Calculated properties

According to r2SCAN, NaTaWN4 [Pmn21] has a volume per atom of 15 Å3/atom.
At the r2SCAN level, YPt4In [C2/m] shows a volume per atom of 19 Å3/atom.
At the r2SCAN level, Mo2Re2H3 [P-3m1] shows a volume per atom of 9 Å3/atom.
According to r²SCAN+rVV10, CoPt2Te4 [P-3m1] has a volume per atom of 23 Å3/atom.